| formula | symmetry | method | result |
|---|---|---|---|
| Ca4O5Sr | I4/m | r2SCAN+rVV10 | formation enthalpy -3.2 eV atom⁻¹ |
| Si: the Si(001) surface with 1 B, 2 P and 2 H added, and 2 Si removed, structure 712e75 | - | PBEsol | energy relative to the starting structure -2.19 eV |
| (110)-oriented CdCu2Zr surface | Fm-3m | DFT (PBE) | work function 4.1 eV |
| FO2Pa | P-3m1 | DFT (PBE) | formation enthalpy -3.7 eV atom⁻¹ |
| Ag2MnO6Te | P-31c | r2SCAN+U | calculated minimum vertical gap between the valence and conduction bands 1.05 eV |
| Ag2ZnTiO4 | C2/m | r2SCAN+rVV10 | calculated E_gap 1.3 eV |
| LiCaPtSn | F-43m | DFT (r2SCAN) | formation enthalpy -0.8 eV atom⁻¹ |
| Ba2CuN2Ni2 | Cmce | DFT (r2SCAN) | formation enthalpy -0.5 eV atom⁻¹ |